Task: estimate the PET-OMat-S (machine-learned potential) result for LiYPdGe [F-43m] (remark: without LO-TO splitting).
Answer: top optical phonon 333 cm⁻¹